crystal; space group; theory; largest lasting magnetic moment of any d shell in the paramagnetic regime [μ_B]; largest unscreened (instantaneous) d-shell local moment [μ_B]; quasiparticle mass enhancement
Zr4RhCo; I422; PBEsol+DMFT; 0.201; 1.458; 1.084